Computed values

crystal	case	method	remark	result
NH₂/NH-terminated β-Si₃N₄(0001) (6.0 NH₂/nm², 6.0 NH/nm²)	etch step (*N)2(*NH)Si(CF3) + HCl(g) → (*N)2(*NH)SiCl + CHF3(g) (HCl replacing CF3), simulation cell of 1.50 nm²	HSE06-D3(BJ)//r2SCAN+rVV10 with a ωB97M-V cluster correction	not checked against measurements; a proton is already shared or passed in the adsorbed state	adsorption energy ΔE_ads of the unreacted species (more negative = more strongly bound) -0.99 eV
H-terminated Si(100)-(2×1) with one H per dimer atom	reaction Si-H* + Ga(NMe2)3 → Si-Ga(NMe2)2* + HNMe2 (ligand exchange on a hydrogen-ended surface), in-plane supercell area of 1.18 nm²	HSE06-D3(BJ)//r2SCAN+rVV10	not checked against measurements	binding energy of the reactant to the surface (negative if bound) -0.77 eV; net energy change from isolated reactants to isolated products -0.90 eV; pre-desorption reaction energy E_rxn (vs. separated reactants) -1.84 eV; gaseous product desorption energy 0.94 eV
α-quartz SiO2(10-10) with 7.6 vicinal silanols per nm²	etch step (*O)3Si(OH) + HF(g) → (*O)2SiF(OH) + *OH (HF breaking the Si-O back bond), 1.31 nm² cell	HSE06-D3(BJ)//r2SCAN+rVV10 with a ωB97M-V cluster correction	not checked against measurements	adsorption energy ΔE_ads of the unreacted species (more negative = more strongly bound) -0.64 eV
Ge(100)-(2×1), with one OH and one H on each dimer, and every OH on the same side of the row	reaction O-H* + SiCl4 → O-SiCl3* + HCl (first ligand exchange), 1.28 nm² cell	r2SCAN+rVV10	not checked against measurements	E_ads of the unreacted molecule (negative = bound) -0.51 eV; E(separated products) − E(separated reactants) -0.60 eV; pre-desorption reaction energy, from separated reactants to adsorbed products -0.99 eV; product desorption energy 0.39 eV
Cl-covered Ge(001)-2×1	reaction H(g) + Cl* → HCl(g) (abstraction by a radical) at a surface Sn atom next to Ge, 2.56 nm² cell	r2SCAN+rVV10	not checked against measurements	E_ads of the unreacted molecule (negative = bound) -0.07 eV; E(separated products) − E(separated reactants) -1.13 eV; pre-desorption reaction energy, from separated reactants to adsorbed products -1.42 eV; product desorption energy 0.29 eV
H-saturated Si(001)-(2×1) surface	reaction GeCl4(g) + H* → GeCl3* + HCl(g) (exchange with a surface group; the two bonds swap partners) at a surface Ge atom next to Ge, in-plane supercell area of 2.36 nm²	HSE06-D3(BJ)//r2SCAN+rVV10	not checked against measurements	binding energy of the reactant to the surface (negative if bound) -0.47 eV; net energy change from isolated reactants to isolated products -0.67 eV
otherwise H-covered AlN(0001)	reaction GeH4(g) + NH2* → NH(GeH3)* + H2(g) (exchange with a surface group; the two bonds swap partners) at a surface Al atom, H on three top atoms in four, a neighbouring Al bears H, 1.00 nm² cell	r2SCAN+rVV10	not checked against measurements; the surface rearranged as it relaxed	E_ads of the unreacted molecule (negative = bound) -0.83 eV; E(separated products) − E(separated reactants) 0.33 eV; pre-desorption reaction energy, from separated reactants to adsorbed products -0.05 eV; product desorption energy 0.39 eV
hydroxylated monoclinic ZrO₂ (1̄11) surface with terminal OH, bridging OH and H₂O at 2.3, 2.3 and 2.3 nm⁻²	etch step HBr(g) → Br (on 1 Zr) + H (on 1 O) (HBr splitting its H-Br bond, starting over Zr and O), simulation cell of 1.33 nm²	HSE06-D3(BJ)//r2SCAN+rVV10	not checked against measurements	adsorption energy ΔE_ads of the unreacted species (more negative = more strongly bound) -0.47 eV; ΔE_rxn from isolated reactants to product -1.84 eV; ΔE of the same dissociation, separated reactants to lowest-energy product found, bonding not necessarily as in the equation -1.89 eV
bare amorphous HfO2	etch step NF3(g) → 2 F (each on 1 Hf) + NF (on 1 O), with the surface's Hf-O parted (NF3 breaking its N-F bond), 1.19 nm² cell	RPBE//r2SCAN+rVV10	not checked against measurements; one patch of a glass that a learned potential made	adsorption energy E_ads prior to reaction, with negative values for exothermic adsorption 0.15 eV; reaction energy referenced to the separated reactants -4.00 eV
hydroxylated anatase TiO₂(001) with 4.7 terminal OH/nm²	reaction O-H* + AlMe2(OiPr) → O-AlMe(OiPr)* + CH4 (first ligand exchange), A = 1.28 nm² per surface cell	HSE06-D3(BJ)//r2SCAN+rVV10	not checked against measurements	E_ads of the unreacted molecule (negative = bound) -2.26 eV; E(separated products) − E(separated reactants) -2.95 eV; reaction energy for the lowest-energy site found, between separated reactants and separated products -3.53 eV; pre-desorption reaction energy, from separated reactants to adsorbed products -3.14 eV; product desorption energy 0.19 eV
otherwise clean (110)-oriented InP surface	reaction AsH2C(CH3)3(g) + CH3* → AsHC(CH3)3* + CH4(g) (exchange with a surface group; the molecule's H atom bonds to the surface group's C atom, and the rest of the molecule stays on the surface) at a surface In atom, H adsorbed on a neighbouring P atom, 1.47 nm² slab cell	r2SCAN+rVV10	not checked against measurements	E_ads of the unreacted molecule (negative = bound) -1.08 eV; E(separated products) − E(separated reactants) -1.14 eV; pre-desorption reaction energy, from separated reactants to adsorbed products -1.39 eV; product desorption energy 0.25 eV
HfF₄ (amorphous)	ligand transfer F* + SiHCl(CH3)2 → H* + SiFCl(CH3)2, which hands H to a top Hf atom (originally bonded to 6 F), surface area of 1.39 nm² per cell	RPBE//r2SCAN+rVV10	not checked against measurements; one site of one small amorphous model	adsorption energy E_ads prior to reaction, with negative values for exothermic adsorption 0.17 eV; energy of reaction between the separated reactants and the separated products 0.91 eV; energy of the adsorbed product state with respect to the separated reactants 1.19 eV; E_des of the gaseous product -0.28 eV
bare rutile-phase SnO₂(110) slab	ligand transfer O* + NbF5 → O-NbF4* + F*, which hands F to a top Sn atom (originally bonded to 5 O), surface area of 1.29 nm² per cell	RPBE//r2SCAN+rVV10	not checked against measurements; sensitive to the slab's thickness	adsorption energy E_ads prior to reaction, with negative values for exothermic adsorption -0.50 eV
uncovered MgO(100) surface	reaction H2 → H* + H* (dissociative adsorption), A = 1.41 nm² per surface cell	rev-vdW-DF2//r2SCAN+rVV10	not checked against measurements	E_ads of the unreacted molecule (negative = bound) -0.05 eV
otherwise clean (101̄0)-oriented GaN surface	reaction H2(g) + Cl* → H* + HCl(g) (exchange with a surface group; the molecule's H atom bonds to the surface group's Cl atom, and the rest of the molecule stays on the surface) at a surface Ga atom, H adsorbed on a neighbouring N atom, 1.32 nm² slab cell	rev-vdW-DF2//r2SCAN+rVV10	not checked against measurements	E_ads of the unreacted molecule (negative = bound) -0.13 eV; E(separated products) − E(separated reactants) 1.14 eV
pristine Cu(100) surface	reaction N2H4 → NHNH2* + H* (dissociative adsorption), A = 1.01 nm² per surface cell	RPBE//r2SCAN+rVV10	not checked against measurements	E_ads of the unreacted molecule (negative = bound) -0.20 eV; energy of reaction, from isolated reactants to product 0.06 eV